Calculations on TiSc2N3 (P-3m1, trigonal) with GGA-PBEsol yield an electronic density of states near the Fermi level (within about 0.2 eV) of 0.224 states/eV per atom.
With SCAN, we obtain for AgPt2La3Mg3 (P-62m, hexagonal) an electronic density of states near the Fermi level (within about 0.2 eV) of 0.727 states/eV per atom.